formula	space group	system	functional	remark	result
hexagonal Ti	No. 194	C trapped at a vacancy, equilibrium vacancies, 1 bar CH4 + 1 bar H2, compound formation excluded	RPBE on rescaled r2SCAN geometries	not checked against measurements; a site further from the vacancy may bind it more; beyond the dilute limit, so only a formal value	log10 of the solubility in C atoms per host atom (800 °C) -0.5
cubic Nb	No. 229	C trapped at a vacancy, equilibrium vacancies, 1 bar CH4 + 1 bar H2, compound formation excluded	PBEsol on rescaled r2SCAN geometries	not checked against measurements	log10 of the solubility in C atoms per host atom (100 °C) -28.2; log10 of the solubility in C atoms per host atom (400 °C) -12.7; log10 of the solubility in C atoms per host atom (800 °C) -5.3
cubic V	No. 229	interstitial C atom, in 1 bar CH4 + 1 bar H2, provided no compound precipitates	PBEsol on rescaled r2SCAN geometries	the same calculation in r2SCAN missed its lab check on heats of solution; run without spin, though r2SCAN would give the crystal moments; beyond the dilute limit, so only a formal value	log10 of the solubility in C atoms per host atom (100 °C) 7.3; log10 of the solubility in C atoms per host atom (400 °C) 6.5; log10 of the solubility in C atoms per host atom (800 °C) 6.4